- lone O atom on free-standing monolayer h-BN with a four-atom defect hole consisting of one N site and its three neighbouring sites: RPBE-D3(0) on r²SCAN+rVV10 geometries (remark: barely checked against measurements; bonds of the sheet break open) deepest-site binding energy relative to ½ O2 (negative if favourable) -1.67 eV, relative stability vs an adatom on the pristine sheet at the deepest site (negative = more stable) -2.95 eV